Computed values

With HSE06 on r2SCAN geometries, we obtain for a Ga atom (bonded to 5 O; 3.45 Å from the defect) at an O vacancy holding one H (charge -1; as H on metal; the missing O was bonded to 1 In, 2 Ga and 1 Zn; nearest metals Zn at 1.8 Å, Ga at 2.2 Å, Ga at 2.4 Å, In at 2.5 Å and Ga at 2.9 Å) in InGaZnO₄ (amorphous) (remark: such values missed their lab check; a learned potential made the glass; it may ionize in a larger cell; metals trap two of the electrons, and in HSE06 such forms are almost never as stable as charge +1; includes a lasting rearrangement of the glass) a quadrupole coupling C_Q of ⁷¹Ga of -21.5 MHz.

Calculations on a Ga atom (bonded to 5 O; 2.83 Å from the defect) at interstitial H (charge -1; as H on metal; nearest metals Ga at 1.6 Å, Ga at 2.5 Å, Ga at 2.6 Å, Ga at 2.8 Å and Ga at 3.7 Å) in Ga₂O₃ (amorphous) with r2SCAN meta-GGA (remark: such values missed their lab check; a learned potential made the glass; usually not the lowest form at this charge; includes a lasting rearrangement of the glass; the sign means little, as η is near 1) yield a quadrupole coupling C_Q of ⁷¹Ga of 19.6 MHz and a field-gradient asymmetry η of 0.98.